Computed values

Q: What does RPBE//rev-vdW-DF2 give for the reaction Ir(Me-amd)(CO)2* → Ir(CO)2* + Me-amd* on Ir(111) precovered with 1.9 Me-amd per nm² (1.61 nm² cell, Me-amd: N,N'-dimethylacetamidinate) (remark: DFT didn't follow the whole path; the top lies below the separated reactants or products)?
A: The energy of the transition state relative to the gas-phase reactant is 0.29 eV and the energy of the transition state less that on the clean surface, both relative to the gas is 0.94 eV.

Q: What does RPBE//rev-vdW-DF2 give for the reaction Mo((CH3)3CN)2(N(CH3)2)2* → Mo(CH3C(CH2)(CH3)N)((CH3)3CN)(N(CH3)2)2* + H* on Mo(321) precovered with 7.8 O per nm² (in-plane cell area 1.67 nm²) (remark: the layer rearranges into a higher form than its reference, and a lower one may exist)?
A: The energy of the transition state relative to the gas-phase reactant is 2.44 eV and the energy of the transition state less that on the clean surface, both relative to the gas is 2.59 eV.

Task: estimate the rev-vdW-DF2 result for the reaction HCOOH* → HCO* + OH* on Rh(211) precovered with 1.7 (MeCp) per nm² (in-plane cell area 1.78 nm²) (remark: this method missed its lab check on clean surfaces' barriers; the layer has a lower arrangement that the search missed; any barrier to entering the layer is left out).
Answer: energy of the transition state relative to the gas-phase reactant -0.48 eV

Q: What does rev-vdW-DF2 give for HCHO* → HCO* + H* on Ru(0001) with 1.9 nm⁻² of preadsorbed 1,3-cyclohexadiene (1.59 nm² cell, chd: 1,3-cyclohexadiene) (remark: this method missed its lab check on clean surfaces' barriers; any barrier to entering the layer is left out)?
A: The energy of the transition state relative to the gas-phase reactant is -1.36 eV.

Q: What does r2SCAN+rVV10//rev-vdW-DF2 give for the reaction Al(C2H5)3* → Al(C2H5)2* + C2H5* on Al-terminated γ-TiAl(110) precovered with 6.6 C2H5 per nm² (1.37 nm² cell) (remark: the same calculation in rev-vdW-DF2 missed its lab check on clean surfaces' barriers; the barrier may be too high, as the path starts above the reactants' lowest state; the saddle has no imaginary mode on a rigid slab; the surface itself rearranges; the layer rearranges into a higher form than its reference, and a lower one may exist; may include a further rebuilding of the surface; the slab's lower magnetic state isn't used)?
A: The energy of the transition state relative to the gas-phase reactant is 2.18 eV.

Q: What does optB88-vdW//rev-vdW-DF2 give for the decomposition of SiI4* into SiI3* and I* over Ni/Si-terminated NiSi(010) (lattice constants ordered b < a < c) (remark: the same calculation in rev-vdW-DF2 missed its lab check; it probably has a faster way to split; an earlier saddle may be higher; a reactant or product has no intact minimum)?
A: The energy of the transition state relative to the gas-phase reactant is -2.72 eV.

Q: What does r2SCAN+rVV10//rev-vdW-DF2 give for the reaction Cu(P(CH3)3)(Cp)* → Cu(Cp)* + P(CH3)3* on Al-terminated θ-CuAl2(001) precovered with 2.7 CH3CH(CH2)CH3 per nm² (1.83 nm² cell) (remark: the same calculation in rev-vdW-DF2 missed its lab check on clean surfaces' barriers; the surface itself rearranges; the layer rearranges into a higher form than its reference, and a lower one may exist; the search may have missed a lower arrangement of the layer)?
A: The energy of the transition state relative to the gas-phase reactant is -1.77 eV and the energy of the transition state less that on the clean surface, both relative to the gas is -0.38 eV.

Task: estimate the rev-vdW-DF2 result for the cleavage of adsorbed Al(CH3)2Cl to adsorbed Al(CH3)2 plus adsorbed Cl on Al/Ni-terminated NiAl(110) precovered to 2.4 dmap per nm² (1.64 nm² cell, dmap: 1-dimethylamino-2-propoxide) (remark: this method missed its lab check on clean surfaces' barriers; the layer has a lower arrangement that the search missed; any barrier to entering the layer is left out).
Answer: energy of the transition state relative to the gas-phase reactant -0.39 eV

Q: What does r2SCAN+rVV10//rev-vdW-DF2 give for the reaction CoCp(CO)2* → Co(cyclo[CCHCHCHCH])(CO)2* + H* on Co/Si-terminated CoSi(100) precovered with 1.9 (Cp) per nm² (in-plane cell area 1.56 nm²) (remark: the same calculation in rev-vdW-DF2 missed its lab check on clean surfaces' barriers; the slab's lower magnetic state isn't used)?
A: The energy of the transition state relative to the gas-phase reactant is -1.99 eV and the energy of the transition state less that on the clean surface, both relative to the gas is 0.43 eV.

Q: What does rev-vdW-DF2 give for O transfer to the surface (MoO2Cl2* → MoOCl2* + O*) on the Si-terminated Mo3Si(110) slab with a preadsorbed H layer of 14.8 atoms nm⁻² (in-plane cell area 1.35 nm²) (remark: this method missed its lab check on clean surfaces' barriers; the layer rearranges into a higher form than its reference, and a lower one may exist; a lower path, on which other bonds change too, may exist)?
A: The energy of the transition state relative to the gas-phase reactant is -1.42 eV and the energy of the transition state less that on the clean surface, both relative to the gas is 0.83 eV.

Q: What does RPBE//rev-vdW-DF2 give for I transfer to the surface (TaI5* → TaI4* + I*) on the Si-terminated TaSi2(10-12) slab with a preadsorbed Ta layer of 17.7 atoms nm⁻² (in-plane cell area 1.53 nm²) (remark: the layer has a lower arrangement that the search missed; the surface itself rearranges; only an estimate, as no saddle converged; a reactant or product has no intact minimum)?
A: The energy of the transition state relative to the gas-phase reactant is -6.01 eV.

Q: What does optB88-vdW//rev-vdW-DF2 give for the reaction Ti(CH3CH(CH3)O)4* → Ti(CH3CH(CH3)O)3* + CH3CH(CH3)O* on Si-terminated C54-TiSi2(111) precovered with 7.7 CH3 per nm² (in-plane cell area 1.82 nm²) (remark: the same calculation in rev-vdW-DF2 missed its lab check on clean surfaces' barriers; the surface itself rearranges; the layer rearranges into a higher form than its reference, and a lower one may exist; a lower path, on which other bonds change too, may exist)?
A: The energy of the transition state relative to the gas-phase reactant is 1.65 eV.

Q: What does RPBE//rev-vdW-DF2 give for the reaction AlCl3* → AlCl2* + Cl* on Al/Ir-terminated IrAl(110) precovered with 15.6 Ir per nm² (1.02 nm² cell)?
A: The energy of the transition state relative to the gas-phase reactant is -0.78 eV.

Q: What does optB88-vdW//rev-vdW-DF2 give for the reaction SiH2I2* → SiHI2* + H* on Si-terminated CoSi2(111) precovered with 3.4 acac per nm² (1.49 nm² cell, acac: acetylacetonate) (remark: the same calculation in rev-vdW-DF2 missed its lab check on clean surfaces' barriers; the layer has a lower arrangement that the search missed; the surface itself rearranges; counts from the reactant's rearranged layer; the top may be too high, as its layer is in a higher form than the reactant's)?
A: The energy of the transition state relative to the gas-phase reactant is 0.40 eV.

Q: What does rev-vdW-DF2 give for the elementary step Al(C2H5)3* → Al(C2H5)2* + C2H5* on Al3Sc(111) (Al/Sc termination) precovered with 6.9 Cl per nm² (in-plane cell area 1.16 nm²) (remark: this method missed its lab check on clean surfaces' barriers; the layer rearranges into a higher form than its reference, and a lower one may exist; any barrier to entering the layer is left out)?
A: The energy of the transition state relative to the gas-phase reactant is -0.40 eV.

Q: What does rev-vdW-DF2 give for Al(CH3)3* → Al(CH3)2* + CH3* on Br-precovered, Al-terminated Al3Ti(110) (8.6 Br/nm²) (in-plane cell area 1.4 nm²) (remark: this method missed its lab check on clean surfaces' barriers; the layer has a lower arrangement that the search missed; the surface itself rearranges; counts from the reactant's rearranged layer; the top may be too high, as its layer is in a higher form than the reactant's; may include a further rebuilding of the surface; any barrier to entering the layer is left out)?
A: The energy of the transition state relative to the gas-phase reactant is 0.23 eV.